Computed values

Within r2SCAN meta-GGA, the random-alloy phase of MgW$_{0.9}$Mo$_{0.1}$O$_{4}$ (space group P2/c) is found to have a formation energy of -2.6 eV/atom.